Simulation summary

W(NtBu)2(NMe2)2 adsorbed on bare GaAs(110), molecular adsorbate, areal density 0.55 nm⁻²; r2SCAN+rVV10; shortest bond from adsorbate N to surface Ga: 2.11 Å; largest change in W–N bond distance upon adsorption: 0.154 Å; largest change in C–N bond distance upon adsorption: 0.034 Å